At the r²SCAN+rVV10 level, CSe2 [Pa-3] shows an energy relative to the P42/mnm structure of -17.41 meV/atom.